Task: estimate the r²SCAN result for MgRuCuZn (Pmmm).
Answer: E_f -0.09 eV per atom